First-principles data

Task: estimate the r2SCAN on r2SCAN+rVV10 geometries result for intact adsorbed hexafluoroacetylacetone (enol) on wurtzite ZnO(10-10) bearing 11.9 F per nm² after fluorination (θ = 0.75 nm⁻²) (remark: the surface is metastable, as it has a lower form; at best metastable, as a reacted form is lower; a bond of the surface opens).
Answer: change in vacuum level on adsorption (after minus before) -0.86 eV